PBEsol at r²SCAN's lattice run on cubic Sc2O3 (Ia-3), Al on Sc's site next to F on O's site, charge +1, C1 symmetry finished: d_min(Al–O) at the defect = 1.869 angstrom, average F–Sc bond length over 2 bonds to the defect F = 2.215 angstrom
r²SCAN+rVV10 run on hydroxylated α-Al2O3(0001), with 15.3 bridging OH per nm², Al atom (in AlHO; bonded to O, and to 3 O of the surface) of the adsorbed product of the step (O)2AlCl* + H2O → (O)2Al(OH)* + HCl (earlier: AlCl3 monomer binds at O-H and loses Cl as HCl, then the grafted group loses Cl as HCl to another O-H), coverage 0.73 per nm² (remark: the product may have lower forms) finished: r(Al-O) = 1.72 angstrom, shortest adsorbate–surface Al–O distance = 1.73 angstrom, d_max(Al–O) to the surface = 1.86 angstrom, vertical distance above the highest heavy atom of the adsorbate-free surface = 0.7 angstrom